Simulation summary

compound & symmetry & experiment & method & remark & result \\
\hline
GdGaMoO6 & P21, no. 4 & - & r2SCAN & - & maximum local magnetic moment 6.85 μ_B; net magnetization 0.00 T; energy by which FM order is favored over the best competing order -1 meV per magnetic atom \\
CsRb2F6 & P-3m1, no. 164 & - & PBE0 & - & maximum local magnetic moment 0.49 μ_B; net magnetization 0.15 T; energy by which FM order is favored over the best competing order 0.0 meV per magnetic atom \\
K4FeTe3O12 & R-3m & - & r2SCAN & - & maximum local magnetic moment 3.82 μ_B; net magnetization 0.00 T; energy by which FM order is favored over the best competing order -68 meV per magnetic atom \\
TlCr2V3S8 & Cm, no. 8 & - & r2SCAN & - & maximum local magnetic moment 2.74 μ_B; net magnetization 0.18 T; energy by which FM order is favored over the best competing order -27 meV per magnetic atom \\
cubic Laves phase GdFe2 & - & saturation magnetisation = 0.76 T (MgCu2 type, 0 K) & r2SCAN & - & maximum local magnetic moment 7.62 μ_B; net magnetization 0.78 T; absolute value of the spin polarization at E_F 60 %; energy by which FM order is favored over the best competing order -206 meV per magnetic atom \\
Na8Cr7WO16 & P2/m, no. 10 & - & r2SCAN+U & - & maximum local magnetic moment 2.45 μ_B; net magnetization 0.00 T; energy by which FM order is favored over the best competing order -59 meV per magnetic atom \\
CrVO4 & P-421m, no. 113 & CrVO4 (Cmcm): ordered moment = 2.1 μB (for Cr, 4.2 K) & PBE+U & - & maximum local magnetic moment 2.36 μ_B; net magnetization 0.58 T; energy by which FM order is favored over the best competing order 13 meV per magnetic atom \\
Fe2NiPt2 & Imm2 & - & r2SCAN & - & maximum local magnetic moment 3.32 μ_B; net magnetization 1.39 T; absolute value of the spin polarization at E_F 58 %; energy by which FM order is favored over the best competing order 11.3 meV per magnetic atom \\
MgMnVF6 & P42nm, no. 102 & - & r2SCAN+U & - & maximum local magnetic moment 4.25 μ_B; net magnetization 0.21 T; energy by which FM order is favored over the best competing order -9.8 meV per magnetic atom \\
AgFe2OF5 & Pmma, no. 51 & - & r2SCAN+U & - & maximum local magnetic moment 3.94 μ_B; net magnetization 0.00 T; energy by which FM order is favored over the best competing order -183 meV per magnetic atom \\
GdPd7B2 & Fm-3m, no. 225 & - & r2SCAN & the magnetic order is undecided & maximum local magnetic moment 7.03 μ_B; net magnetization 0.57 T; absolute value of the spin polarization at E_F 13 %; energy by which FM order is favored over the best competing order 1 meV per magnetic atom \\
Mn3Al2Ge3O12 & Ia-3d, no. 230 & - & r2SCAN+U & - & maximum local magnetic moment 4.38 μ_B; net magnetization 0.00 T; energy by which FM order is favored over the best competing order -3 meV per magnetic atom \\
Co2IrH5 & P1, no. 1 & - & r2SCAN & - & maximum local magnetic moment 1.73 μ_B; net magnetization 0.00 T; absolute value of the spin polarization at E_F 0.0 %; energy by which FM order is favored over the best competing order -25.3 meV per magnetic atom \\
brownmillerite (Ca2FeAlO5) & - & - & r2SCAN & - & maximum local magnetic moment 3.56 μ_B; net magnetization 0.00 T; energy by which FM order is favored over the best competing order -169 meV per magnetic atom \\
CsVWCl7 & P42/mmc, no. 131 & - & r2SCAN+rVV10 & - & maximum local magnetic moment 2.29 μ_B; net magnetization 0.03 T; absolute value of the spin polarization at E_F 13 %; energy by which FM order is favored over the best competing order -28 meV per magnetic atom \\
U2PN2 & P-3m1 & ordered moment = 1.7 μB (for U, 4.2 K) & r2SCAN & - & maximum local magnetic moment 1.26 μ_B; net magnetization 0.42 T; absolute value of the spin polarization at E_F 100 %; energy by which FM order is favored over the best competing order 14 meV per magnetic atom \\